Simulation summary

crystal; space group; case; theory; remark; result
rutile TiO2; -; (111) film clamped to the lattice of MoO2, space group C2/c, the ideal rutile cell's axes a ≤ b; DFT (LDA); the same calculation in PBEsol on the r2SCAN+rVV10 structure missed its lab check; "high-frequency dielectric constant along a 6.48; relative permittivity at optical frequencies for E ∥ b 6.48; c-axis electronic dielectric constant 8.28"
Cd₂Lu; P6/mmm; -; RPBE + Boltzmann transport; "the same calculation in r2SCAN missed its lab check; the phonons aren't converged; the lattice has imaginary phonons at 295 K in one or more functionals"; "phonon-limited electrical resistivity along a at 295 K 18.0 micro-ohm cm; c-axis phonon-limited resistivity at 295 K 14.2 micro-ohm cm; orientationally averaged phonon-limited resistivity at 295 K 16.5 micro-ohm cm"
gallium and tantalum co-doped HfO₂, monoclinic P21/c polymorph, 12.5% and 12.5% of cation sites respectively; -; stress-free, one quasi-random Hf24Ga4Ta4O64 cell; r2SCAN+rVV10; not checked against measurements; mean optical dielectric constant 4.67
one In atom on free-standing pristine monolayer GaS; -; -; RPBE on r2SCAN+rVV10 geometries; not checked against measurements; through-plane migration barrier across the sheet from the landing site 3.60 eV
α-cristobalite SiO2(101) with 4.9 single silanols per nm²; -; reaction O-H* + RuCp2 → O-Ru(C5H5)* + CpH (first ligand exchange), 1.63 nm² cell; transition-state theory on rev-vdW-DF2//r2SCAN+rVV10; "r2SCAN+rVV10 missed its lab check on barriers; the products lie above the transition state"; "log10(k/s⁻¹) from the adsorbed state at 100 °C -9.9; log10(k/s⁻¹) from the adsorbed state at 200 °C -5.1; log10(k/s⁻¹) from the adsorbed state at 300 °C -2.0; log10(k/s⁻¹) from the adsorbed state at 400 °C 0.1"
pristine TiN(100); -; reaction MoO2Cl2 → MoO2Cl* + Cl*, 1.16 nm² cell; r2SCAN+rVV10; -; "Mo–Cl separation at the saddle point for the bond that breaks 4.00 Å; lower bound on the imaginary frequency of the transition state 69 cm-1; zero-point energy correction to the transition-state energy relative to the separated reactants 0.02 eV"
the gas-phase dissociative ionization e⁻ + Ru(cod)(CO)3 → Ru(CO)3⁺ + cod + 2 e⁻; -; cod: 1,5-cyclooctadiene; ωB97M-V//ωB97X-D3(BJ); "not checked against measurements; far from the other functionals"; thermodynamic energy threshold E_thr at 0 K 9.66 eV
gaseous PtCl4; -; name: platinum tetrachloride; ωB97X-D3(BJ); -; "zero-point energy 0.142 eV; harmonic wavenumber of the highest-frequency mode 420 cm-1"